LaCl3(10-10), reaction La(CF3COO)* + Cl* + CF3COOH(g) → La(CF3COO)2* + HCl(g) at a top La atom (originally bonded to 8 Cl), 1.96 nm² surface cell
functional: RPBE//r2SCAN+rVV10
remark: not checked against measurements
ΔE of ligand uptake: 0.33 eV

(10-14) surface of NiCl2 with one extra NiCl2 unit, reaction Ni(NMe3)* + NMe3(g) → Ni(NMe3)2* at the added Ni atom (originally bonded to 4 Cl), 1.44 nm² surface cell
functional: HSE06-D3(BJ)//r2SCAN+rVV10
remark: not checked against measurements
ΔE of ligand uptake: -0.76 eV

SnF4(001), reaction Sn* + DME(g) → Sn(DME)* (DME = 1,2-dimethoxyethane) at a top Sn atom (originally bonded to 6 F), 1.65 nm² surface cell
functional: r2SCAN+rVV10
remark: not checked against measurements
ΔE of ligand uptake: -1.30 eV

chlorinated m-HfO2(-111) with 9.2 Cl/nm², reaction Hf(NH2)2* + Cl* + NH3(g) → Hf(NH2)3* + HCl(g) at a top Hf atom (originally bonded to 4 O and 3 Cl), 1.31 nm² surface cell
functional: rev-vdW-DF2//r2SCAN+rVV10
remark: not checked against measurements; includes the strain of a crowded layer; may include a rearrangement of the surface
ΔE of ligand uptake: 0.36 eV

fluorinated Y2O3(111) surface of the bixbyite phase at a F coverage of 3.1 nm⁻², reaction Y(HCOO)2* + F* + HCOOH(g) → Y(HCOO)3* + HF(g) at a top Y atom (originally bonded to 3 O and 3 F), 1.94 nm² surface cell
functional: ωB97M-V//r2SCAN+rVV10
remark: not checked against measurements; a state may be metastable
ΔE of ligand uptake: 0.11 eV

β-Si3N4(0001) surface terminated with 6.0 F and 6.0 NH per nm², reaction Si* + F* + H2O(g) → Si(OH)* + HF(g) at a top Si atom (originally bonded to 3 N and 1 F), 1.50 nm² surface cell
functional: ωB97M-V//r2SCAN+rVV10
remark: not checked against measurements
ΔE of ligand uptake: 0.40 eV

SrF2(111), reaction Sr* + F* + HNMe2(g) → Sr(NMe2)* + HF(g) at a top Sr atom (originally bonded to 7 F), 1.29 nm² surface cell
functional: r2SCAN+rVV10
remark: not checked against measurements
ΔE of ligand uptake: 2.22 eV

surface-fluorinated monoclinic HfO2(-111) (F coverage: 18.3 atoms/nm²), reaction Hf* + F* + CF3COOH(g) → Hf(CF3COO)* + HF(g) at a top Hf atom (originally bonded to 6 F; already out on the surface, 6.3 Å from its lattice site), 1.31 nm² cell of a rebuilt version of the surface
functional: rev-vdW-DF2//r2SCAN+rVV10
remark: not checked against measurements; the surface has many rebuilt forms, and lower ones may exist; the surface is metastable, as it has a lower form
ΔE of ligand uptake: -0.13 eV

HfF4(-111), reaction HfH2* + F* + H2(g) → HfH3* + HF(g) at a top Hf atom (originally bonded to 6 F), 1.78 nm² surface cell
functional: HSE06-D3(BJ)//r2SCAN+rVV10
remark: not checked against measurements
ΔE of ligand uptake: 1.79 eV

ScF3(100) at its sixfold site, reaction Sc(NMe2)2* + F* + HNMe2(g) → Sc(NMe2)3* + HF(g) at a top Sc atom (originally bonded to 6 F), 1.62 nm² cell
functional: RPBE//r2SCAN+rVV10
remark: not checked against measurements; a state may be metastable
ΔE of ligand uptake: 2.82 eV

non-crystalline ZrF4, reaction Zr* + TMEDA(g) → Zr(TMEDA)* (TMEDA = tetramethylethylenediamine) at a top Zr atom (originally bonded to 6 F), 1.39 nm² surface cell
functional: ωB97M-V//r2SCAN+rVV10
remark: not checked against measurements; one site of one small amorphous model
ΔE of ligand uptake: -2.70 eV

MnCl2(10-14), reaction Mn(NMe2)* + Cl* + HNMe2(g) → Mn(NMe2)2* + HCl(g) at a top Mn atom (originally bonded to 5 Cl), 1.58 nm² surface cell
functional: rev-vdW-DF2//r2SCAN+rVV10
remark: not checked against measurements
ΔE of ligand uptake: 1.07 eV